[DFT-HSE06] NaLu(SeO4)2 [C2/m, #12]: calculated band gap = 5.66 eV